crystal & case & functional & remark & IR intensity per cell summed over both in-plane directions [km/mol] \\
\hline
H-saturated Si(100)-2×1 (two H per dimer, one on each Si) & band of the antisymmetric deformation of CH3 bonded to O (3 modes per cell) at the reacting site after the step Si-H* + Si(nPr)(OMe)3 → Si-Si(nPr)(OMe)2* + MeOH, slab model with a cell area of 1.2 nm² & PBEsol & not checked against measurements; the product may have lower forms; rough, from few k-points & 11 \\
SiO$_{2}$(101) (α-cristobalite, 4.9 single silanols/nm²) & band of the umbrella of CH3 bonded to O (mixed with the antisymmetric deformation of CH3 bonded to O; 3 modes per cell) at the reacting site after the step O-H* + Si(nPr)(OMe)3 → O-Si(nPr)(OMe)2* + MeOH, slab model with a cell area of 1.6 nm² & PBEsol & not checked against measurements; the product may have lower forms; rough, from few k-points & 4.8 \\